First-principles data

Zn₃Fe₄, (001)-oriented film, about 10 Å thick ({100} on the underlying cubic axes), with Ag for the outermost Zn by HSE06 => calculated electronic band gap 0.00 eV
CuGaOS (space group P21/c), (001) surface, 5.9 Å film by HSE06 => calculated electronic band gap 3.39 eV
Mo2S3Te (space group P2/m), sheet, 1 layer by N12-SX => calculated electronic band gap 2.07 eV
Sc2Co2Zn (space group Immm), (100) surface, 9.8 Å film by vdW-DF2 => calculated electronic band gap 0.00 eV